First-principles data

LDA gives a (1 0 0)-oriented orthorhombic MgZnTe₂ surface (space group No. 33) (11.4 Å film) (remark: doubtful: it includes the strain energy of another functional's geometry) a surface energy of 0.38 J/m².

WC predicts that the (11-20) surface of Cd2Zn2S3Te (space group R3m) (8.1 Å film) (remark: doubtful: it includes the strain energy of another functional's geometry) has a surface energy of 0.28 J/m².

r2SCAN gives a (1 1 0)-oriented monoclinic CsHgBrI₂ surface (space group No. 11) (10.2 Å film) a surface energy of 0.06 J/m².

PBEsol predicts that a (1 0 0)-oriented tetragonal BaAu₂SnSb surface (space group No. 119) (7.1 Å film) has a surface energy of 0.71 J/m².

r²SCAN+rVV10 predicts that a (1 0 0)-oriented tetragonal LaNiGeN surface (space group No. 129) (5.7 Å film) has a surface energy of 1.68 J/m².

HSEsol predicts that a (1 1 1)-oriented cubic Ra₂Sn surface (space group No. 225) (14.7 Å film) (remark: doubtful: it includes the strain energy of another functional's geometry) has a surface energy of 0.32 J/m².

rigid-ion Morse (force field) gives a (1 0 0)-oriented tetragonal TiGeO₄ surface (space group No. 119) (3.7 Å film) a surface energy of 1.65 J/m².

BEEF-vdW predicts that the (10-11) surface of Ni2AgSn4 (space group R-3m) (10.9 Å film) (remark: doubtful: it includes the strain energy of another functional's geometry) has a surface energy of 0.69 J/m².

GAM gives a (0 0 1) slab of monoclinic yttrium pentaphosphide (YP₅) (space group No. 11) (10.3 Å film) a surface energy of 1.48 J/m².

MACE-MPA-0 (machine-learned potential) gives the (11-20) surface of FeCo2Ni4 (space group R3m) (3.7 Å film) a surface energy of 2.37 J/m².

PET-OMat-S (machine-learned potential) predicts that a (101̄1)-oriented rhombohedral La₄InGa₂ surface (space group No. 166) (8.9 Å film) has a surface energy of 0.74 J/m².

vdW-DF2 predicts that a (1 0 1)-oriented tetragonal VIr₂ surface (space group No. 141) (3.7 Å film) (remark: doubtful: it includes the strain energy of another functional's geometry) has a surface energy of 2.21 J/m².

BEEF-vdW gives a (1 1 0)-oriented tetragonal Ti₅Co₃Al₂ surface (space group No. 123) (4.0 Å film) (remark: doubtful: it includes the strain energy of another functional's geometry) a surface energy of 1.80 J/m².

EAM (force field) gives a (112̄0)-oriented trigonal TiTa₂Mo₆ surface (space group No. 162) (7.7 Å film) a surface energy of 2.42 J/m².

PBEsol gives a (1 0 0)-oriented tetragonal CaNiCN surface (space group No. 129) (6.8 Å film) a surface energy of 1.56 J/m².

TM gives a (1 0 0)-oriented triclinic Ag₈Cu surface (space group No. 2) (9.4 Å film) (remark: doubtful: it includes the strain energy of another functional's geometry) a surface energy of 1.44 J/m².